Simulation summary

formula & method & interface energy [J/m²] \\
\hline
TiGa$_3$–Ga$_2$AsP(110) interface & r2SCAN & 1.06 \\
PdGe–CdS(000-1) interface & r2SCAN & 0.97 \\